First-principles data

* amorphous SiO2 with 4.1 OH per nm², (cyclopentadienyl)trimethoxohafnium adsorbed on a full inhibitor layer of acetic acid (bound by AcOH + OH* → C2H3O2* + H2O; 3.4 per nm²), 1.45 nm² cell, gas at 10 Pa: transition-state theory on r2SCAN+rVV10 (remark: not checked against measurements; one patch of a glass that a learned potential made; the slab has a lower form; with estimated vibrations) log10 of the equilibrium fractional coverage by the intact molecule, ignoring reactions (250 °C) -11.4